Simulation summary

| crystal | symmetry | theory | remark | mixing enthalpy with respect to P4/nmm NbSiSe and P4/nmm NbGeSe [meV/atom] |
|---|---|---|---|---|
| ordered NbSi0.5Ge0.5Se | P-4m2, no. 115 | r2SCAN | doubtful: it includes the strain energy of another functional's geometry | -7.122 |